Formula & Case & Theory & Remark & lg(k_fwd/s⁻¹) at 200 °C & lg(k_fwd/s⁻¹) at 300 °C & lg(k_fwd/s⁻¹) at 400 °C & log10 of the reverse rate constant in s⁻¹ at 300 °C, per site at unit coverages \\
\hline
reaction chain-C6* → 2 CCC* on Ni-terminated δ-Ni2Si(100) (axes b < a < c) & chain-C6: a chain of bare carbon atoms & harmonic transition-state theory on RPBE//rev-vdW-DF2 & the surface itself rearranges; a much lower path may exist & -11.9 & -7.7 & -4.8 & 3.6 \\